Computed values

Calculations on C3IN [P21/m] with PBEsol+D3(BJ) (remark: doubtful: it relaxed to a cell whose proportions differ from the given one's by over 8%; without LO-TO splitting) yield a top optical phonon of 2248 cm-1.